Computed values

Ga₂₂Li₂Ge₃ in P1, triclinic, far pair | DFT-PBEsol (remark: doubtful: the cells may differ in a second way, such as a distortion that only some of them made, so their differences needn't come from the stated change) | interaction energy of the pair (negative for attraction): -0.355 eV
Al2S3 in Cm | DFT-HSE06 | hole mass (harmonic mean over directions): 1.063 m_e
MnV₂Ti in Immm, orthorhombic, neutral vanadium-on-manganese antisite defect, 36-atom cell | DFT-r2SCAN | mean outward shift of the defect site's first shell of neighbours: 0.043 Å | largest shift of a host atom: 0.065 Å
Ti4ZnGeC2 in P-6m2, (11-20) surface, 6.1 Å film | DFT-HSE06 | density of states within about 0.2 eV of the Fermi level: 0.474 states/eV per atom